Simulation summary

formula & space group & system & functional & result & observed \\
\hline
GaVI2Br & Cmcm, no. 63 & - & r²SCAN+rVV10 & crystallographic density Dx 4.53 g/cc; decomposition energy ΔEd (compound minus competing phases) 136 meV per atom; cohesion energy 3.11 eV atom⁻¹ & - \\
LiPd2Al & Fm-3m & - & DFT (r2SCAN) & crystallographic density Dx 7.65 g/cc; decomposition energy ΔEd (compound minus competing phases) -40 meV per atom; cohesion energy 4.15 eV atom⁻¹; DOS at EF 0.42 per eV per atom & - \\
Zr9C6As4 & C2/m, no. 12 & - & DFT (r2SCAN) & crystallographic density Dx 6.62 g/cc; decomposition energy ΔEd (compound minus competing phases) 92 meV per atom; cohesion energy 6.70 eV atom⁻¹; DOS at EF 0.27 per eV per atom & - \\
Pt4HgSn7H & R3m, no. 160 & spin-paired calculation & DFT (r2SCAN) & crystallographic density Dx 10.83 g/cc; cohesion energy 4.04 eV atom⁻¹; DOS at EF 0.297 per eV per atom & - \\
Ac2Si2S7 & P2_1/c, no. 14 & - & DFT (r2SCAN) & crystallographic density Dx 4.25 g/cc; decomposition energy ΔEd (compound minus competing phases) 15 meV per atom; cohesion energy 4.99 eV atom⁻¹ & - \\
Ca2Pd4Zn3 & Cmce, no. 64 & - & DFT (r2SCAN) & crystallographic density Dx 7.33 g/cc; decomposition energy ΔEd (compound minus competing phases) 5 meV per atom; cohesion energy 3.44 eV atom⁻¹; DOS at EF 0.31 per eV per atom & - \\
Sc2V3C4 & I4/m & - & DFT (r2SCAN) & crystallographic density Dx 4.73 g/cc; decomposition energy ΔEd (compound minus competing phases) 19 meV per atom; cohesion energy 6.48 eV atom⁻¹; DOS at EF 0.27 per eV per atom & - \\
ScAl & R-3m, no. 166 & - & DFT (r2SCAN) & crystallographic density Dx 3.05 g/cc; decomposition energy ΔEd (compound minus competing phases) 68 meV per atom; cohesion energy 4.22 eV atom⁻¹; DOS at EF 0.91 per eV per atom & - \\
CoZnB & Cmcm, no. 63 & - & DFT (r2SCAN) & crystallographic density Dx 7.67 g/cc; decomposition energy ΔEd (compound minus competing phases) 75 meV per atom; DOS at EF 0.29 per eV per atom & - \\
Ni6V2W2O17 & R32, no. 155 & - & r²SCAN+U+rVV10 & crystallographic density Dx 5.87 g/cc; decomposition energy ΔEd (compound minus competing phases) 161 meV per atom & - \\
MgZn4S5 & Pmn21 & - & DFT (r2SCAN) & crystallographic density Dx 3.83 g/cc; decomposition energy ΔEd (compound minus competing phases) 26 meV per atom; cohesion energy 3.33 eV atom⁻¹ & - \\
Cr9Si2O15(CH3)2(BO3) & P3, no. 143 & - & r²SCAN+U+rVV10 & crystallographic density Dx 3.26 g/cc; decomposition energy ΔEd (compound minus competing phases) 55 meV per atom & - \\
diarsenic trioxide & Pnn2, no. 34 & - & DFT (r2SCAN) & crystallographic density Dx 3.91 g/cc; decomposition energy ΔEd (compound minus competing phases) 6 meV per atom; cohesion energy 4.11 eV atom⁻¹ & As2O3 (arsenolite (cubic), Fd-3m): density = 3.865 g/cm³ (298 K); As2O3 (arsenolite, Fd-3m): cohesive energy = 4.1007 eV per atom (0 K) \\
Ba4P2S & Pnma, no. 62 & - & r²SCAN+rVV10 & crystallographic density Dx 4.35 g/cc; decomposition energy ΔEd (compound minus competing phases) 83 meV per atom; cohesion energy 4.27 eV atom⁻¹ & - \\
BaTiNb2Ge2Sb2 & Fmmm, no. 69 & - & r²SCAN+rVV10 & crystallographic density Dx 6.77 g/cc; decomposition energy ΔEd (compound minus competing phases) 208 meV per atom; cohesion energy 4.84 eV atom⁻¹; DOS at EF 0.36 per eV per atom & - \\
Hg3Ti5Br4Cl6 & Cm & - & rev-vdW-DF2 & crystallographic density Dx 4.95 g/cc; decomposition energy ΔEd (compound minus competing phases) 53 meV per atom & - \\
KSb(PO4)2 & R-3, no. 148 & - & DFT (r2SCAN) & crystallographic density Dx 3.47 g/cc; decomposition energy ΔEd (compound minus competing phases) -22 meV per atom; cohesion energy 4.92 eV atom⁻¹ & - \\
VSi4C5 & I-4, no. 82 & - & DFT (r2SCAN) & crystallographic density Dx 3.46 g/cc; decomposition energy ΔEd (compound minus competing phases) 259 meV per atom; cohesion energy 6.24 eV atom⁻¹ & - \\
AlSi2B2O5N2(OH) & C2, no. 5 & - & DFT (r2SCAN) & crystallographic density Dx 2.63 g/cc; cohesion energy 6.27 eV atom⁻¹ & - \\
In2SiO5 & C2/c & - & DFT (r2SCAN) & crystallographic density Dx 5.62 g/cc; decomposition energy ΔEd (compound minus competing phases) 18 meV per atom; cohesion energy 5.25 eV atom⁻¹ & - \\
CoSc9Ga2Ta3Nb9O48 & P1, no. 1 & - & DFT (r2SCAN) & crystallographic density Dx 5.56 g/cc; decomposition energy ΔEd (compound minus competing phases) 16 meV per atom; cohesion energy 6.83 eV atom⁻¹ & - \\
iron monotelluride & Cmme, no. 67 & - & DFT (r2SCAN) & crystallographic density Dx 5.70 g/cc; decomposition energy ΔEd (compound minus competing phases) -86 meV per atom; cohesion energy 3.60 eV atom⁻¹ & FeTe (P4/nmm): density = 6.8 g/cm³, cohesive energy = 650 kJ/mol, or 3.37 eV per atom (heats of formation) \\
HfFe8Si4 & Immm & - & DFT (r2SCAN) & crystallographic density Dx 7.57 g/cc; decomposition energy ΔEd (compound minus competing phases) 76 meV per atom; cohesion energy 5.06 eV atom⁻¹; DOS at EF 0.29 per eV per atom & - \\
Zr4Rh2B11 & R-3m, no. 166 & - & DFT (r2SCAN) & crystallographic density Dx 6.75 g/cc; decomposition energy ΔEd (compound minus competing phases) 83 meV per atom; cohesion energy 6.75 eV atom⁻¹; DOS at EF 0.16 per eV per atom & - \\
Sc3Ge6SbTe12 & C2/m, no. 12 & - & r²SCAN+rVV10 & crystallographic density Dx 5.77 g/cc; cohesion energy 3.68 eV atom⁻¹ & - \\
TaWTcC2N & Amm2 & - & DFT (PBEsol) & crystallographic density Dx 13.60 g/cc; decomposition energy ΔEd (compound minus competing phases) 74 meV per atom; DOS at EF 0.30 per eV per atom & - \\
NaZnAs & P4/nmm, no. 129 & - & r²SCAN+rVV10 & crystallographic density Dx 4.55 g/cc; decomposition energy ΔEd (compound minus competing phases) -105 meV per atom; cohesion energy 2.49 eV atom⁻¹ & - \\
MgCd2ZnTe4 & I-42m, no. 121 & - & r²SCAN+rVV10 & crystallographic density Dx 5.26 g/cc; decomposition energy ΔEd (compound minus competing phases) 9 meV per atom; cohesion energy 2.66 eV atom⁻¹ & - \\
LiAgF4 & Cmc2_1, no. 36 & - & r²SCAN+rVV10 & crystallographic density Dx 4.38 g/cc; cohesion energy 3.25 eV atom⁻¹ & - \\
SnIrBr5 & C2/m, no. 12 & - & DFT (r2SCAN) & crystallographic density Dx 4.87 g/cc; decomposition energy ΔEd (compound minus competing phases) 88 meV per atom; cohesion energy 2.98 eV atom⁻¹ & - \\
barium hexafluoronickelate(IV) & R-3m, no. 166 & - & r²SCAN+U & crystallographic density Dx 4.78 g/cc; decomposition energy ΔEd (compound minus competing phases) -99 meV per atom & - \\
Ti2Pd5 & C2/c & - & DFT (r2SCAN) & crystallographic density Dx 9.85 g/cc; decomposition energy ΔEd (compound minus competing phases) 92 meV per atom; cohesion energy 4.83 eV atom⁻¹; DOS at EF 0.71 per eV per atom & - \\